DFT results

Crystal; Space group; Case; Method; Remark; Total spin moment per cell [Bohr magnetons]; Largest local magnetic moment (spin contribution) [Bohr magnetons]
Ga2Al5P7; Imm2; Ni substituting for Ga, 1 in 4; r²SCAN; doubtful: the moment doesn't fit the electron count, so bands are partly filled on this k-mesh; 1.667; 0.934